Computed values

r2SCAN gives tetragonal CaMgNiGa2 (space group P4/mmm) (at 3 GPa) a volume change of -4.093 %.